Simulation summary

## aminated monoclinic HfO₂(001) with 3.8 bridging NH₂ and 3.8 bridging OH per nm², recoil ejection of Hf from the surface, θ = 0° kick along the outward normal to Hf, anchored by 5 Hf-O and 1 Hf-N bonds, 2.15 Å below the highest atom, 1.06 nm² cell, 0 K
RPBE on r²SCAN geometries results
remark: not checked against measurements
rigid dissociation energy for loss of neutral Hf (no atoms relaxed): 21.19 eV

## Si(100)(2×1) with OH–Si–Si–H dimers all oriented the same way in the row, after Cl replaces 0.8 OH/nm², recoil ejection of SiCl from the surface, outward momentum normal to the surface imparted to the entire SiCl moiety, attached via 3 Si–Si bonds with its Si lying 2.10 Å beneath the topmost atom, 1.18 nm² simulation cell, 0 K
DFT (r2SCAN) results
remark: this method missed its lab check on differences between elements' cohesive energies
frozen-fragment dissociation energy for loss of neutral SiCl: 6.39 eV